{"compound": "Hg3In3As2PSe3", "space_group": "Cm", "system": "+1.5% biaxial strain in the (010) plane", "method": "HSE06", "calculated energy gap [eV]": 0.21}
{"compound": "RbTlHfF₆", "space_group": "No. 149", "method": "r2SCAN", "remark": "without LO-TO splitting", "highest-frequency Γ mode without LO–TO splitting [cm^-1]": 575}
{"compound": "Sr3AsP", "space_group": "Pmmn", "method": "r2SCAN", "m_e* [m0]": 0.24}
{"compound": "CaBi₂S₄", "space_group": "No. 166", "method": "r²SCAN+rVV10", "heat of formation [eV atom⁻¹]": -1.06}